First-principles data

Calculations on C on O's site near the interface of amorphous Al2O3 on amorphous In3GaZn2O8 (5.3 Å into the amorphous In3GaZn2O8 from interface 1) with DFT (r2SCAN) (remark: one site in one model; one charge is only metastable; the glass itself may hold the carrier; includes a wider rearrangement of the stack; an unsure charge correction; the same calculation in HSE06 missed its lab check) yield a transition level above valence band of amorphous In3GaZn2O8 (+6/+4) of 1.73 eV.
With HISS, we obtain for In_i point defect near the interface of a-HfO₂ on a-In₃GaZn₂O₈ (0.7 Å deep into amorphous In₃GaZn₂O₈ (interface 1), Q = +3 bonded to 5 O, Q = +1 bonded to 1 Hf + 3 O + 1 Zn) (remark: one site in one model; one charge is only metastable; the glass itself may hold the carrier; the same calculation in HSE06 missed its lab check) a transition level above valence band of amorphous In3GaZn2O8 (+3/+2) of 3.46 eV.